Computed values

Calculations on MoCoNi2 [I4/mmm, No. 139] with mBEEF yield a N(E) within ~0.2 eV of EF of 1.014 states/eV per atom and an average electron speed at the Fermi level of 2.449 10⁵ m/s.
Calculations on the (001) face of YRuO4 [P2_1/c, No. 14] (10.8 Å film) with HSE06 (remark: doubtful: it includes the strain energy of another functional's geometry) yield a specific surface energy of 1.1 J/m².
With LDA, we obtain for the (100) face of Mg2LaZn2 [I4/mmm, No. 139] (6.5 Å film) a theoretical band gap of 0.0 eV.
Calculations on Mo substituting for Te (4-fold site) in Ga2Te5 [I4/m] (1 in 20) with LDA yield a M_tot per cell of 4.003 μ_B and a maximum spin magnetic moment on a single atom of 3.122 μ_B.